monoclinic HfO2, lutetium–zirconium complex (LuHf–ZrHf), charge 0, spin 1/2, about C1 symmetry, nucleus: O with 3 Hf at 2.04 to 2.17 Å, 2.7 Å from the atom with the most spin | r2SCAN on HSE06 geometries | e²qQ/h for ¹⁷O -1.63 MHz | atomic spin population (Voronoi partitioning) 0.092 electrons
corundum (Al2O3), silver interstitial (Ag_i), charge 0, spin 1/2, about C3 symmetry, nucleus: O with 4 Al at 1.92 to 2.11 Å and 1 Ag at 2.27 Å, 4.03 Å from the atom with the most spin, mean of 3 alike | r2SCAN on HSE06 geometries (remark: this charge is never the stable one) | e²qQ/h for ¹⁷O 1.91 MHz | atomic spin population (Voronoi partitioning) 0.006 electrons
ordered Hf0.5Zr0.5O2 in Pc, #7, magnesium–tungsten complex (MgHf–WHf), polar orthorhombic phase, Hf and Zr in alternate (001) planes, charge -1, spin 1/2, about C1 symmetry, nucleus: O with 1 W at 1.92 Å and 2 Zr at 2.11 to 2.19 Å, 1.92 Å from the atom with the most spin | DD-PBE0 on HSE06 geometries (remark: the sign means little, as η is near 1) | e²qQ/h for ¹⁷O 2.42 MHz
m-ZrO2, sulfur-for-oxygen substitution (SO), charge +3, spin 1/2, on the O site with 3 Zr at a mean 2.09 Å, about C1 symmetry, nucleus: O with 4 Zr at 2.07 to 2.30 Å, 2.61 Å from the atom with the most spin | r2SCAN on HSE06 geometries (remark: this charge is never the stable one) | e²qQ/h for ¹⁷O -1.28 MHz | atomic spin population (Voronoi partitioning) 0.017 electrons
beta-Ga2O3, lithium–sulfur complex (LiGa–SO), charge +1, spin 1/2, on the Ga site with 4 O at a mean 1.84 Å and the O site with 3 Ga at a mean 1.91 Å, about C1 symmetry, nucleus: O with 1 Li at 1.79 Å and 2 Ga at 1.79 to 1.84 Å, 2.78 Å from the atom with the most spin | r2SCAN on HSE06 geometries (remark: this charge is never the stable one) | e²qQ/h for ¹⁷O -5.52 MHz | atomic spin population (Voronoi partitioning) 0.044 electrons
wurtzite ZnO in P6_3mc, #186, manganese-for-zinc substitution (MnZn), charge 0, spin 5/2, about C3v symmetry, nucleus: O with 3 Zn at 1.96 to 1.97 Å and 1 Mn at 2.03 Å, 2.03 Å from the atom with the most spin, mean of 3 alike | r2SCAN on HSE06 geometries | e²qQ/h for ¹⁷O 1.34 MHz | atomic spin population (Voronoi partitioning) 0.084 electrons
hafnon (HfSiO4), fluorine–yttrium complex (FO–YHf), charge -1, spin 1/2, about Cs symmetry, nucleus: O with 1 Si at 1.63 Å and 2 Hf at 2.10 to 2.16 Å, 1.63 Å from the atom with the most spin | r2SCAN on HSE06 geometries (remark: this charge is never the stable one) | e²qQ/h for ¹⁷O -2.40 MHz | atomic spin population (Voronoi partitioning) 0.071 electrons
MgO in Fm-3m, #225, gallium–vacancy complex (GaMg–VMg), charge +1, spin 1, about C2v symmetry, nucleus: O with 6 Mg at 2.08 to 2.14 Å, 2.95 Å from the atom with the most spin, mean of 4 alike | r2SCAN on HSE06 geometries | e²qQ/h for ¹⁷O -0.69 MHz | atomic spin population (Voronoi partitioning) 0.033 electrons